Formula, System, measured, Method, Cohesive energy [eV per atom]
D024 Pd₃Zr, at the r2SCAN geometry, -, RPA, 5.05
zincblende MgS, -, MgS (Fm-3m): cohesive energy = 739 kJ/mol (heats of formation), r2SCAN meta-GGA, 3.97